{"compound": "KNaCdTe2", "space_group": "Cmc21", "method": "r2SCAN+rVV10", "bulk elastic modulus [GPa]": 22}
{"compound": "B6AsP5", "space_group": "P3m1", "method": "r2SCAN", "net spin moment [μB per atom]": 0.00}
{"compound": "Cu5S3", "space_group": "C2/m", "system": "(110) surface", "method": "PBEsol", "remark": "perhaps lowered by a distortion", "surface energy per unit area [J m-2]": 0.35}
{"compound": "Cs4Ta7Se14", "space_group": "P63/m", "method": "r2SCAN", "atomic volume [A^3/atom]": 28.5}
{"compound": "Mg3AsN", "space_group": "R-3c", "system": "nitrogen vacancy defect", "method": "a hydrogen-like model (on r2SCAN's band mass)", "remark": "a hydrogen-like estimate", "position of the defect's donor level below E_CBM [eV]": 0.01}
{"compound": "LiAlSi2N4", "space_group": "Pc", "method": "r2SCAN", "effective mass of electrons [m₀]": 0.43}
{"compound": "La2Pd2O5", "space_group": "P42/m", "method": "HSE06", "calculated lowest direct bandgap [eV]": 2.96}
{"compound": "ScTi3N4", "space_group": "Cmmm", "system": "(201) surface plane", "method": "r2SCAN", "surface energy per unit area [J m-2]": 1.46}